Cu1 S4 Sr1 Ta1 (P2_1/m) | PBEsol | volume: 25.0 Å³/atom
Ca1 Ga4 Ti2 (I4/mmm) | PBEsol | volume: 17.3 Å³/atom
Ba3 Pt4 Sr1 Te4 (C2/m) | HSE06 | volume: 28.3 Å³/atom
Au4 Ba3 Cd3 Mg1 (Cm) | SevenNet-0 (machine-learned potential) | volume: 28.3 Å³/atom
InGa4PN3Sb (Cm) | r²SCAN | volume: 16.6 Å³/atom
Co1 Pt2 Rh6 (C2/m) | MACE-MPA-0 (machine-learned potential) | volume: 14.2 Å³/atom
Ta1 Ti1 (P4/nmm) | PBEsol | volume: 17.1 Å³/atom
Cd1 Ga1 N1 O1 (Pca2_1) | SevenNet-l3i5 (machine-learned potential) | volume: 14.0 Å³/atom
Cd3Zn2SeTe4 (R3m) | PBEsol | volume: 30.4 Å³/atom
Cd1 O3 Zn2 (Cc) | r²SCAN+D4 | volume: 13.0 Å³/atom
C5 Hf3 Zr2 (I4/mmm) | SevenNet-0 (machine-learned potential) | volume: 12.8 Å³/atom
Ir1 La1 Sn1 (P-62m) | PBEsol | volume: 22.4 Å³/atom
V4Co2Ni3 (Fmm2) | PBEsol | volume: 11.3 Å³/atom
As1 Ni5 Te2 (Fmmm) | rev-vdW-DF2 | volume: 16.2 Å³/atom
Ag1 Au4 In4 Pd3 (P3m1) | SevenNet-0 (machine-learned potential) | volume: 18.6 Å³/atom
Ag8 Pt1 (I4/mmm) | HISS | volume: 17.3 Å³/atom